BaS3 (P21212) by HSE06 => electronic permittivity 5.05, refractive index 2.25, birefringence 0.390, reflectance below the gap 0.148, electronic polarisability 14.5 Å³ per formula unit
orthorhombic BaLaCuSe3 (Cmcm) by HSE06 => electronic permittivity 6.22, refractive index 2.49, birefringence 0.153, reflectance below the gap 0.183, electronic polarisability 25.0 Å³ per formula unit
Rb3TiF7 (P4/mbm) by HSE06 => electronic permittivity 2.13, refractive index 1.46, birefringence 0.015, reflectance below the gap 0.035, electronic polarisability 12.6 Å³ per formula unit
orthorhombic strontium magnesium fluoride (SrMgF4) (Cmcm) by r2SCAN (remark: has imaginary modes) => electronic permittivity 2.09, refractive index 1.44, birefringence 0.026, reflectance below the gap 0.033, electronic polarisability 5.14 Å³ per formula unit, highest polar longitudinal frequency 653 cm-1
rhombohedral Ge3(PO4)F3 (R3) by r2SCAN (remark: has imaginary modes) => electronic permittivity 3.02, refractive index 1.74, birefringence 0.015, reflectance below the gap 0.073, electronic polarisability 17.0 Å³ per formula unit, highest polar longitudinal frequency 1094 cm-1
triclinic BiAlBr6 (P-1) by r²SCAN and r²SCAN+rVV10 => electronic permittivity 3.86, ionic permittivity 4.58, refractive index 1.97, birefringence 0.141, reflectance below the gap 0.106, electronic polarisability 30.3 Å³ per formula unit
NASICON-type silver zirconium phosphate by r2SCAN => electronic permittivity 3.03, ionic permittivity 10.4, refractive index 1.74, birefringence 0.039, reflectance below the gap 0.073, electronic polarisability 25.0 Å³ per formula unit
paraelectric antimony sulfoiodide (Pnma) by r²SCAN and r²SCAN+rVV10 => electronic permittivity 9.05, ionic permittivity 113, refractive index 3.01, birefringence 0.949, reflectance below the gap 0.251, electronic polarisability 15.7 Å³ per formula unit; vs lab value: SbSI (phase not stated): electronic permittivity 10 (along c, 295 K), refractive index 2.7 (single crystal, least principal value, typical value)
phase Egg (AlSiO3(OH)) by r2SCAN => electronic permittivity 3.04, ionic permittivity 6.49, refractive index 1.74, birefringence 0.024, reflectance below the gap 0.073, electronic polarisability 5.21 Å³ per formula unit; vs lab value: AlSiO3(OH) (pianlinite): refractive index 1.539 (at 589 nm, single value)
orthorhombic Cs2CuNbSe4 (Fddd) by HSE06 => electronic permittivity 4.43, refractive index 2.10, birefringence 0.332, reflectance below the gap 0.126, electronic polarisability 33.5 Å³ per formula unit
monoclinic Gd2Si4CN6 (P2_1/c) by HSE06 => electronic permittivity 5.19, refractive index 2.28, birefringence 0.041, reflectance below the gap 0.152, electronic polarisability 21.4 Å³ per formula unit
Li4IrO5 (P-1) by HSE06 => electronic permittivity 4.86, refractive index 2.21, birefringence 0.217, reflectance below the gap 0.141, electronic polarisability 11.8 Å³ per formula unit
orthorhombic silicon phosphide by r²SCAN and r²SCAN+rVV10 => electronic permittivity 8.45, ionic permittivity 0.82, refractive index 2.91, birefringence 0.536, reflectance below the gap 0.238, electronic polarisability 7.07 Å³ per formula unit
triclinic Pb2VO2F5 (P-1) by r2SCAN => electronic permittivity 3.66, ionic permittivity 21.4, refractive index 1.91, birefringence 0.143, reflectance below the gap 0.098, electronic polarisability 16.2 Å³ per formula unit
monoclinic sodium indium tungstate (NaInW2O8) (P2/c) by HSE06 => electronic permittivity 3.81, refractive index 1.95, birefringence 0.209, reflectance below the gap 0.104, electronic polarisability 17.1 Å³ per formula unit
monoclinic Bi3AuO6 (P2/m) by HSE06 => electronic permittivity 5.89, refractive index 2.43, birefringence 0.229, reflectance below the gap 0.173, electronic polarisability 22.9 Å³ per formula unit
triclinic Bi2Cu5B4O14 (P-1) by HSE06 => electronic permittivity 3.74, refractive index 1.93, birefringence 0.176, reflectance below the gap 0.101, electronic polarisability 34.0 Å³ per formula unit
YScV2O8 (I-4m2) by r2SCAN => electronic permittivity 4.31, ionic permittivity 11.8, refractive index 2.08, birefringence 0.202, reflectance below the gap 0.122, electronic polarisability 18.8 Å³ per formula unit
tetragonal FeMoO4Cl (P4/nmm) by HSE06 => electronic permittivity 3.89, refractive index 1.97, birefringence 0.061, reflectance below the gap 0.107, electronic polarisability 13.9 Å³ per formula unit
Ruddlesden-Popper strontium orthostannate (I4/mmm) by HSE06 => electronic permittivity 3.50, refractive index 1.87, birefringence 0.022, reflectance below the gap 0.092, electronic polarisability 11.3 Å³ per formula unit
triclinic Ti3O5F (P-1) by r²SCAN+U and HSE06 => electronic permittivity 5.16, ionic permittivity 37.4, refractive index 2.27, birefringence 0.320, reflectance below the gap 0.151, electronic polarisability 13.6 Å³ per formula unit
Ti2WO6 (C2/m) by r²SCAN+U and HSE06 => electronic permittivity 9.03, ionic permittivity 49.7, refractive index 3.00, birefringence 0.234, reflectance below the gap 0.251, electronic polarisability 16.7 Å³ per formula unit
orthorhombic La2Ga4O9 (Pbam) by r2SCAN (remark: has imaginary modes) => electronic permittivity 3.89, refractive index 1.97, birefringence 0.040, reflectance below the gap 0.107, electronic polarisability 23.2 Å³ per formula unit, highest polar longitudinal frequency 904 cm-1
orthorhombic CsLi2(NH2)3 (Cmcm) by r²SCAN and r²SCAN+rVV10 (remark: has imaginary modes) => electronic permittivity 2.78, refractive index 1.67, birefringence 0.114, reflectance below the gap 0.062, electronic polarisability 11.3 Å³ per formula unit, highest polar longitudinal frequency 3497 cm-1